rhombohedral AlCo2La (R-3m) / HSE12s / net moment 0.95 μB/atom
AgAlC4N4 (P-43m) / r2SCAN / density 1.681 g/cm³ / mean distance to the nearest neighbour 1.343 Å / lattice constant a 6.180 Å / mean distance from the Al site to its 4 nearest neighbours 1.962 Å
orthorhombic Pb3Si (Pmma) / r2SCAN (remark: without LO-TO splitting) / top optical phonon 273 cm-1
hexagonal SnNiO2 (P6_3/mmc) / PBEsol (remark: not the ground state; doubtful) / volume 12.4 Å³/atom
orthorhombic perovskite yttrium scandate / r2SCAN+D3(BJ) / static permittivity 25.4; vs observed: YScO3 (amorphous): static permittivity = 17 (film)
cubic GaMn2W (Fm-3m) / r2SCAN+rVV10 / density of states within about 0.2 eV of the Fermi level 0.397 states/eV per atom / mean Fermi velocity 3.865 10⁵ m/s / spin polarisation near the Fermi level -8.14 % / largest spin moment on one atom 3.278 μB
L12-ordered CoNi3, biaxial ε∥ = +2.4%, (001) plane / PBEsol (remark: without LO-TO splitting) / top optical phonon 285 cm-1
monoclinic Mo2WS2Se4 (Cm), [010] axis strained uniaxially by +2.4% / GFN1-xTB (tight binding) (remark: without LO-TO splitting) / top optical phonon 376 cm-1
monoclinic HfBaSb2O8 (C2/m) / PBEsol (remark: without LO-TO splitting) / top optical phonon 832 cm-1
CaLa2SnN (P4/mmm) / r2SCAN / density of states within about 0.4 eV of the Fermi level 0.458 states/eV per atom
rhombohedral Mg4KAs3 (R-3m), same cell size and shape as KMg4Sb3 / HSE06 (remark: without LO-TO splitting) / top optical phonon 326 cm-1
orthorhombic Ti3N (Cmmm) / PBEsol (remark: without LO-TO splitting) / top optical phonon 702 cm-1